First-principles data

Q: What does r²SCAN give for InGa5P3Sb3 (space group No. 1)?
A: The cell parameter a is 4.152 angstrom, the lattice parameter b is 7.187 angstrom and the c is 10.98 angstrom.

Task: estimate the r²SCAN result for the (11-20) face of BaMg2Ag4Zn (space group No. 166) (film thickness 6.9 Å).
Answer: workfunction 3.28 eV

Task: estimate the HSE06 result for the (110) face of ScHf4Rh5 (space group No. 123) (film thickness 4.6 Å).
Answer: electronic density of states near the Fermi level (within about 0.2 eV) 0.530 states/eV per atom

Q: What does r²SCAN give for the (100) face of BaZnTiSe4 (space group No. 125) (film thickness 8.1 Å)?
A: The γ_surf is 0.22 J m-2.

Q: What does HSE06 give for InGeTe3 (space group P-31m)?
A: The calculated VBM–CBM gap is 0.92 eV.

Q: What does r²SCAN give for Si substituting for Ti in Ti2Ag (space group I4/mmm) (1 in 18)?
A: The substitutional energy is -0.66 eV.

Q: What does PBEsol give for the (001) surface of MgZrTiO5 (space group C2/m) (10.2 Å film)?
A: The ionization potential (IP) is 5.76 eV.

Task: estimate the r2SCAN+SOC result for silver replacing aluminum in Cr3Si-type triniobium aluminide (sublattice concentration 1/8).
Answer: electronic density of states near the Fermi level (within about 0.4 eV) 1.150 states/eV per atom